DFT results

We ran DFT (PBEsol) on a slab model of the (100) surface of Cr₅Mn (about 13 Å thick ({100} on the underlying cubic axes), with Ti for the outermost Cr) and found that its electronic density of states near the Fermi level (within about 0.2 eV) is 1.089 states/eV per atom, its maximum local spin moment is 0.192 μB and its spin polarization near the Fermi level is -2.30 %.